First-principles data

According to MACE-MPA-0 (machine-learned potential), HfMn (P-6m2) (remark: not the ground state; doubtful: it relaxed to a cell whose proportions differ from the given one's by over 8%; without LO-TO splitting) has a top optical phonon of 109 cm⁻¹.

According to PW91, YGaN2 (R-3m) (remark: without LO-TO splitting) has a top optical phonon of 572 cm⁻¹.

At the DFT-LDA level, B2NSb (P-6m2) (remark: without LO-TO splitting) shows a top optical phonon of 1096 cm⁻¹.

At the DFT (PBEsol) level, AlCu (P4/mmm) (-2% biaxial strain parallel to (110)) (remark: without LO-TO splitting) shows a top optical phonon of 296 cm⁻¹.

According to MACE-MPA-0 (machine-learned potential), AgCuTl2S4 (I-4) (remark: without LO-TO splitting) has a top optical phonon of 264 cm⁻¹.

At the DFT (PBEsol) level, InScO3 (R-3) (remark: without LO-TO splitting) shows a top optical phonon of 616 cm⁻¹.

At the SevenNet-l3i5 (machine-learned potential) level, a sheet of WSeTe (+1.6% biaxial strain in its plane) (remark: without LO-TO splitting) shows a top optical phonon of 264 cm⁻¹.

At the PET-OMAD-S+D3(BJ) (machine-learned potential) level, Ga4Te2SeS (Cm) (remark: without LO-TO splitting) shows a top optical phonon of 317 cm⁻¹.

According to PET-OMat-S (machine-learned potential), NiCu4Al5 (C2/m) (remark: without LO-TO splitting) has a top optical phonon of 377 cm⁻¹.

According to GFN1-xTB (tight binding), rutile ruthenium(IV) oxide (remark: without LO-TO splitting) has a top optical phonon of 532 cm⁻¹. Experiment gives RuO2 (P42/mnm) a highest zone-centre phonon of 715 cm⁻¹ (rutile, B2g, highest of Raman-active modes only, Raman scattering).

At the PET-OMAD-S (machine-learned potential) level, ZrAgZnC2 (I-4m2) (-0.8% biaxial strain parallel to (001)) (remark: without LO-TO splitting) shows a top optical phonon of 650 cm⁻¹.

According to r2SCAN meta-GGA, a sheet of PtSSe (remark: without LO-TO splitting) has a top optical phonon of 324 cm⁻¹.